{"compound": "B3 AlP", "system": "Pd substituting for Al, substitution level 1/27", "method": "r²SCAN+D3(BJ)-ATM", "remark": "doubtful: the moment doesn't fit the electron count, so bands are partly filled on this k-mesh", "total spin moment ms of the cell [μB]": 1.25, "maximum spin magnetic moment on a single atom [μB]": 0.316}
{"compound": "Ni2AuZn", "space_group": "I-4m2, tetragonal", "method": "MGGAC", "average DOS within approximately ±0.2 eV of the Fermi level [states/eV per atom]": 0.972, "Fermi velocity averaged over the Fermi surface [10⁵ m/s]": 2.606}
{"compound": "Ta2Al", "space_group": "I41/amd", "system": "neutral N interstitial, 24-atom cell, Al-rich", "method": "HSE06", "remark": "doubtful: it includes the strain energy of another functional's geometry", "ΔEf [eV]": -1.45}
{"compound": "Ca2MgAu", "space_group": "P4/mmm", "system": "neutral Ca vacancy, 32-atom cell", "method": "r²SCAN", "mean outward NN displacement Δr around the defect [Å]": -0.106, "maximum host-atom displacement [Å]": 1.639}
{"compound": "Zr2TiMoC4", "space_group": "P-1", "system": "Si substituting for C (next to 2 Mo, 1 Ti and 3 Zr), 1 in 16", "method": "r²SCAN", "substitution energy E_sub [eV]": 2.29}
{"compound": "Ba3Pb5", "space_group": "Cmcm, orthorhombic", "system": "Ag substituting for Pb (11-fold site), substitution level 1/20", "method": "optB86b-vdW", "remark": "doubtful: it includes the strain energy of another functional's geometry", "substitution energy E_sub [eV]": 0.88}
{"compound": "Pd2Au3Sn2", "space_group": "C2/m, monoclinic", "system": "(010) surface, d_slab = 5.2 Å", "method": "PBEsol", "mean nearest-neighbour distance [Å]": 2.728, "vertical distance between the film's topmost and bottommost nuclei [Å]": 3.440, "minimum nearest-neighbour distance [Å]": 2.670}
{"compound": "NiAs-type MgTe", "system": "Sr substituting for Mg, substitution level 1/24", "method": "HSE06", "remark": "doubtful: it includes the strain energy of another functional's geometry", "substitution energy E_sub [eV]": -1.21}
{"compound": "LaPdGeP", "space_group": "P4/nmm, tetragonal", "method": "PET-OMat-S (machine-learned potential)", "mean atomic volume [Å³ per atom]": 21.6}
{"compound": "Mg4La5Al", "space_group": "P4/mmm, tetragonal", "system": "(110) surface, d_slab = 5.5 Å", "method": "BEEF-vdW", "work function Φ [eV]": 3.16}
{"compound": "SrAlSiH", "space_group": "P3m1, trigonal", "system": "(11-20) surface, d_slab = 12.6 Å", "method": "r²SCAN+D3(BJ)", "EA [eV]": 3.33}
{"compound": "V3Ag2SbS6", "space_group": "P31m, trigonal", "system": "Cl substituting for S (3-fold site), substitution level 1/18", "method": "r²SCAN", "substitution energy E_sub [eV]": -0.09}
{"compound": "SbSeI", "space_group": "P2_1/c, monoclinic", "method": "HSE06@PBE", "calculated width of the largest electronic gap close to EF [eV]": 1.913, "calculated HOMO-LUMO gap [eV]": 1.913, "observed": "SbSeI (Pnma): optical gap 1.63 eV (optical absorption)"}
{"compound": "Ca2Pd3Bi", "space_group": "R-3m, rhombohedral", "system": "neutral Pd antisite on the Bi site, 24-site supercell, all Δμ = 0 relative to the elemental phases", "method": "PBEsol", "remark": "doubtful", "ΔEf [eV]": -0.30}
{"compound": "MgY2Ag", "system": "(110)-cut slab, approx. thickness 10 Å, Cu instead of the outermost Ag", "method": "MS-B86bl", "average DOS within approximately ±0.2 eV of the Fermi level [states/eV per atom]": 0.977}
{"compound": "Ge4Te3Se", "space_group": "Pm-3m", "method": "SCAN", "remark": "doubtful: it includes the strain energy of another functional's geometry", "ΔHf [eV/atom]": -0.05}
{"compound": "K4MnBr6", "space_group": "R-3c", "system": "neutral Mn-on-Br antisite, 44-atom cell", "method": "PBE0", "remark": "doubtful", "calculated width of the largest electronic gap close to EF [eV]": 2.051}
{"compound": "ordered Cd0.75Hg0.25S", "space_group": "P-4m2, tetragonal", "system": "I substituting for S (next to 4 Cd), substitution level 1/16", "method": "HSE06", "calculated width of the largest electronic gap close to EF [eV]": 1.442, "calculated HOMO-LUMO gap [eV]": 0.000}
{"compound": "ordered Ba0.5Sr1.5Cu", "space_group": "C2/m, monoclinic", "system": "(110) surface, d_slab = 12.5 Å", "method": "HSE06", "work function Φ [eV]": 2.55}
{"compound": "HfZr3Pd2", "space_group": "P4mm", "method": "r²SCAN", "average DOS within approximately ±0.2 eV of the Fermi level [states/eV per atom]": 0.658}
{"compound": "In2AlP3", "space_group": "Cm, monoclinic", "method": "HSE06", "mean atomic volume [Å³ per atom]": 23.8}
{"compound": "ordered Zr3.5Ti0.5CoAg3", "space_group": "I4mm, tetragonal", "method": "EAM (force field)", "mean atomic volume [Å³ per atom]": 18.9}
{"compound": "CaGaAlS4", "space_group": "C2/c", "system": "Zn substituting for Ga, 1 in 6", "method": "HSE06", "calculated width of the largest electronic gap close to EF [eV]": 2.348, "total spin moment ms of the cell [μB]": 1, "maximum spin magnetic moment on a single atom [μB]": 0.148}
{"compound": "YNiO3", "space_group": "Pnma", "system": "(001) surface, 10.3 Å film", "method": "r²SCAN", "specific surface energy [J/m2]": 1.56}